DFT results

GGA-PBEsol predicts that monoclinic Ag2FrRbSeTe in C2/m has a bulk modulus of 29 GPa.
evGW@r2SCAN gives fluorite-type strontium chloride a calculated band gap of 8.21 eV. Experiment gives it a band gap of 7.5 eV.
r2SCAN+rVV10 gives HgBe3S2Te2 in R3m a density of states within about 0.2 eV of the Fermi level of 0.191 states/eV per atom.
HSE gives cubic NbNi5 in F-43m (under 2 GPa pressure) a density of states within about 0.2 eV of the Fermi level of 0.435 states/eV per atom.